First-principles data

Q: What does r2SCAN+U shifted to the HSE06 gap give for RbNaUBr6 in P-31c?
A: The onset of direct absorption at 1 per μm is 4.02 eV, the calculated onset above band gap is 0.85 eV, the onset of direct absorption at 10 per μm is 4.08 eV, the direct absorption at 589 nm is 0.00 per μm and the efficiency of an ideal solar cell 0.5 μm thick by direct absorption is 0.5 %.

Q: What does r2SCAN shifted to the HSE06 gap give for alpha-Hg₂Te₂O₇?
A: The onset of direct absorption at 1 per μm is 3.22 eV, the calculated onset above band gap is 0.15 eV, the onset of direct absorption at 10 per μm is 3.61 eV, the direct absorption at 589 nm is 0.00 per μm and the efficiency of an ideal solar cell 0.5 μm thick by direct absorption is 2.6 %.

Q: What does r2SCAN+U shifted to the HSE06 gap give for BaMn(BO₃)₂ in R3̄, no. 148?
A: The onset of direct absorption at 1 per μm is 3.54 eV, the calculated onset above band gap is 0.12 eV, the onset of direct absorption at 10 per μm is 3.58 eV, the direct absorption at 589 nm is 0.00 per μm and the efficiency of an ideal solar cell 0.5 μm thick by direct absorption is 1.1 %.

Q: What does r2SCAN+rVV10 shifted to the HSE06 gap give for NH₄MgBr₃ in P6₃, no. 173?
A: The onset of direct absorption at 1 per μm is 5.57 eV, the calculated onset above band gap is 0.13 eV, the onset of direct absorption at 10 per μm is 6.33 eV, the direct absorption at 589 nm is 0.00 per μm and the efficiency of an ideal solar cell 0.5 μm thick by direct absorption is 0.0 %.